compound; symmetry; case; theory; remark; workfunction [eV]
(110) tetragonal Ag2PdY3 surface; P4/mmm; 10.0-Å-thick slab; GGA-PBEsol; -; 3.31
gold dialuminide (AuAl2); -; (311) slab, ca. 13 Å thick, outermost aluminum exchanged for gallium; r²SCAN; -; 4.75
BaGa5; -; (10-10) film, about 8 Å thick, with Pt for the outermost Ga; HSE; -; 3.29
Nb8Ir; I4/mmm; (100) surface, 19.4 Å film; r²SCAN; -; 3.69
(11-20) rhombohedral Al4NiPtRu2 surface; R-3m; 6.3-Å-thick slab; r²SCAN; -; 4.92
(010) orthorhombic Al5ZnSc6 surface; Cmmm; 14.2-Å-thick slab; HSE; -; 3.73
Ta9Nb2; C2/m; (001) surface, 10.9 Å film; HSE12; -; 3.70
(100) monoclinic PtTa5 surface; C2/m; 4.8-Å-thick slab; HISS; -; 3.58
Sc2InN; P63/mmc; (10-10) surface, 14.0 Å film; BEEF-vdW; -; 3.49
(101) tetragonal Au4PtSc5 surface; P4/mmm; 13.2-Å-thick slab; r²SCAN+SOC; -; 3.55
(10-10) hexagonal RhHfGe surface; P-62m; 5.7-Å-thick slab; HSE; -; 4.03
(110) cubic GaNi2Sc surface; Fm-3m; 4.2-Å-thick slab; BEEF-vdW; -; 3.64
(10-11) hexagonal SnTi3 surface; -; 6.9-Å-thick slab; LDA; -; 3.19
PbBaI; -; neutral missing Pb atom (v_{Pb}) in a sheet, supercell size: 24 atoms; GGA-PBEsol; doubtful; 4.82
(100) monoclinic Zn5Cu4Ba2 surface; C2/m; 15.3-Å-thick slab; rev-vdW-DF2; -; 2.61
LaPdGe2Si; I4mm; (100) surface, 8.9 Å film; HSE; -; 3.73
RhSr6Sb2; -; (10-10) slab, ~8 Å thick, indexed on the ordered crystal's axes, outermost Sr replaced by Na; HISS+SOC; doubtful; 2.42
PtPd3; I4/mmm; (100) surface, 3.9 Å film; r²SCAN+SOC; -; 5.11
(010) monoclinic NiTa2Ge surface; P21/m; 7.2-Å-thick slab; HSE; -; 4.29
(110) orthorhombic CoMgAs surface; Pnma; 10.1-Å-thick slab; GGA-PBEsol; -; 4.10
NbTa10; -; (001) slab, around 7 Å thick, {510} surface in the parent cubic setting, substitutional V on the outermost Ta sites; vdW-DF3-opt1; -; 3.98
SnAg2; -; (100) slab, ca. 7 Å thick, outermost tin exchanged for indium; GGA-PBEsol; doubtful; 4.11
(10-10) trigonal Al2Ga3Y surface; P-3m1; 11.7-Å-thick slab; r²SCAN; -; 4.24
CaY2O2; I4/mmm; (100) surface, 5.8 Å film; GGA-PBEsol; -; 2.54